Crystal  Space group  System  Theory  Result
α-ZrNI  #59  temperature: 300, bands: hse06, carriers: electrons, doping: 18  AMSET without the carriers' screening of phonons (r²SCAN's bands fitted to HSE06's, without spin-orbit coupling)  electron mobility at 300 K (AMSET) 106 cm²/(V s); second-best-axis μn at 300 K computed with AMSET 151 cm²/(V s); fraction of electron scattering due to polar phonons in the pure crystal at 300 K 87 %; 1/τ_POP (electrons, pure crystal, 300 K) 31.9 per ps; AMSET electron mobility at 300 K for a carrier concentration of 10¹⁸ cm⁻³ 78 cm²/(V s); conductivity from AMSET for 10¹⁸ cm⁻³ electron doping at 300 K 12 S/cm
Zn2In3GaO8  #166  temperature: 300, bands: hse06, carriers: electrons, doping: 19  AMSET (r²SCAN's bands fitted to HSE06's, with spin-orbit coupling)  electron mobility at 300 K (AMSET) 261 cm²/(V s); second-best-axis μn at 300 K computed with AMSET 270 cm²/(V s); fraction of electron scattering due to polar phonons in the pure crystal at 300 K 98 %; 1/τ_POP (electrons, pure crystal, 300 K) 26.4 per ps; AMSET carrier mobility at an n-type doping level of 10¹⁹ cm⁻³ and T = 300 K 173 cm²/(V s); electrical conductivity at an electron concentration of 10¹⁹ cm⁻³ and 300 K (AMSET) 278 S/cm
CuZnAuSiTe4  #82  temperature: 300, bands: hse06, carriers: electrons, doping: 19  AMSET without the carriers' screening of phonons (r²SCAN's bands fitted to HSE06's, with spin-orbit coupling)  electron mobility at 300 K (AMSET) 274 cm²/(V s); second-best-axis μn at 300 K computed with AMSET 296 cm²/(V s); fraction of electron scattering due to polar phonons in the pure crystal at 300 K 86 %; 1/τ_POP (electrons, pure crystal, 300 K) 17.9 per ps; AMSET carrier mobility at an n-type doping level of 10¹⁹ cm⁻³ and T = 300 K 170 cm²/(V s); electrical conductivity at an electron concentration of 10¹⁹ cm⁻³ and 300 K (AMSET) 273 S/cm
Ga3SiAs3  #146  temperature: 300, bands: hse06, carriers: electrons, doping: 18  AMSET (r²SCAN's bands fitted to HSE06's, without spin-orbit coupling)  electron mobility at 300 K (AMSET) 1687 cm²/(V s); second-best-axis μn at 300 K computed with AMSET 1556 cm²/(V s); fraction of electron scattering due to polar phonons in the pure crystal at 300 K 74 %; 1/τ_POP (electrons, pure crystal, 300 K) 4.9 per ps; AMSET electron mobility at 300 K for a carrier concentration of 10¹⁸ cm⁻³ 1069 cm²/(V s); conductivity from AMSET for 10¹⁸ cm⁻³ electron doping at 300 K 171 S/cm
SbAs  #62  temperature: 300, bands: hse06, carriers: electrons, doping: 19  AMSET without the carriers' screening of phonons (r²SCAN's bands fitted to HSE06's, with spin-orbit coupling)  electron mobility at 300 K (AMSET) 901 cm²/(V s); second-best-axis μn at 300 K computed with AMSET 215 cm²/(V s); fraction of electron scattering due to polar phonons in the pure crystal at 300 K 40 %; 1/τ_POP (electrons, pure crystal, 300 K) 3.6 per ps; AMSET carrier mobility at an n-type doping level of 10¹⁹ cm⁻³ and T = 300 K 335 cm²/(V s); electrical conductivity at an electron concentration of 10¹⁹ cm⁻³ and 300 K (AMSET) 537 S/cm
YInTeSe  #160  temperature: 300, bands: hse06, carriers: electrons, doping: 19  AMSET without the carriers' screening of phonons (r²SCAN's bands fitted to HSE06's, with spin-orbit coupling)  electron mobility at 300 K (AMSET) 21 cm²/(V s); second-best-axis μn at 300 K computed with AMSET 30 cm²/(V s); fraction of electron scattering due to polar phonons in the pure crystal at 300 K 96 %; 1/τ_POP (electrons, pure crystal, 300 K) 128.5 per ps; AMSET carrier mobility at an n-type doping level of 10¹⁹ cm⁻³ and T = 300 K 19 cm²/(V s); electrical conductivity at an electron concentration of 10¹⁹ cm⁻³ and 300 K (AMSET) 31 S/cm
Cu9Sc5Se12  #6  -  AMSET without the carriers' screening of phonons (r²SCAN's bands fitted to HSE06's, with spin-orbit coupling)  electron mobility at 300 K (AMSET) 33 cm²/(V s); n-type PF_max at 300 K calculated with AMSET 4.1 μW/(cm K²); thermoelectric power from AMSET for 10¹⁹ electrons/cm³ at 300 K -292 μV K⁻¹; ZT at optimal n-type doping (T = 300 K, assumed κL) 0.11; second-best-axis μn at 300 K computed with AMSET 9 cm²/(V s); 1/τ_POP (electrons, pure crystal, 300 K) 51.6 per ps
TiFeCoAl  F-43m  temperature: 300, bands: hse06, carriers: electrons, doping: 19  AMSET without the carriers' screening of phonons (r²SCAN's bands fitted to HSE06's, with spin-orbit coupling)  electron mobility at 300 K (AMSET) 122 cm²/(V s); second-best-axis μn at 300 K computed with AMSET 122 cm²/(V s); fraction of electron scattering due to polar phonons in the pure crystal at 300 K 72 %; 1/τ_POP (electrons, pure crystal, 300 K) 8.8 per ps; AMSET carrier mobility at an n-type doping level of 10¹⁹ cm⁻³ and T = 300 K 83 cm²/(V s); electrical conductivity at an electron concentration of 10¹⁹ cm⁻³ and 300 K (AMSET) 132 S/cm
NaCu7Ti2Se8  F-43m  temperature: 300, bands: hse06, carriers: electrons, doping: 19  AMSET without the carriers' screening of phonons (r²SCAN's bands fitted to HSE06's, with spin-orbit coupling)  electron mobility at 300 K (AMSET) 2 cm²/(V s); second-best-axis μn at 300 K computed with AMSET 2 cm²/(V s); fraction of electron scattering due to polar phonons in the pure crystal at 300 K 74 %; 1/τ_POP (electrons, pure crystal, 300 K) 96.8 per ps; AMSET carrier mobility at an n-type doping level of 10¹⁹ cm⁻³ and T = 300 K 1 cm²/(V s); electrical conductivity at an electron concentration of 10¹⁹ cm⁻³ and 300 K (AMSET) 2 S/cm
Ag2ZnSiTe4  #82  temperature: 300, bands: hse06, carriers: electrons, doping: 19  AMSET without the carriers' screening of phonons (r²SCAN's bands fitted to HSE06's, with spin-orbit coupling)  electron mobility at 300 K (AMSET) 332 cm²/(V s); second-best-axis μn at 300 K computed with AMSET 337 cm²/(V s); fraction of electron scattering due to polar phonons in the pure crystal at 300 K 87 %; 1/τ_POP (electrons, pure crystal, 300 K) 18.0 per ps; AMSET carrier mobility at an n-type doping level of 10¹⁹ cm⁻³ and T = 300 K 159 cm²/(V s); electrical conductivity at an electron concentration of 10¹⁹ cm⁻³ and 300 K (AMSET) 254 S/cm
Sn2SbTe2  #160  temperature: 300, bands: hse06, carriers: electrons, doping: 19  AMSET without the carriers' screening of phonons (r²SCAN's bands fitted to HSE06's, with spin-orbit coupling)  electron mobility at 300 K (AMSET) 595 cm²/(V s); second-best-axis μn at 300 K computed with AMSET 602 cm²/(V s); fraction of electron scattering due to polar phonons in the pure crystal at 300 K 71 %; 1/τ_POP (electrons, pure crystal, 300 K) 13.6 per ps; AMSET carrier mobility at an n-type doping level of 10¹⁹ cm⁻³ and T = 300 K 551 cm²/(V s); electrical conductivity at an electron concentration of 10¹⁹ cm⁻³ and 300 K (AMSET) 885 S/cm
orthorhombic ZnAs  -  temperature: 300, bands: hse06, carriers: electrons, doping: 19  AMSET without the carriers' screening of phonons (r²SCAN's bands fitted to HSE06's, with spin-orbit coupling)  electron mobility at 300 K (AMSET) 463 cm²/(V s); second-best-axis μn at 300 K computed with AMSET 462 cm²/(V s); fraction of electron scattering due to polar phonons in the pure crystal at 300 K 96 %; 1/τ_POP (electrons, pure crystal, 300 K) 18.1 per ps; AMSET carrier mobility at an n-type doping level of 10¹⁹ cm⁻³ and T = 300 K 329 cm²/(V s); electrical conductivity at an electron concentration of 10¹⁹ cm⁻³ and 300 K (AMSET) 528 S/cm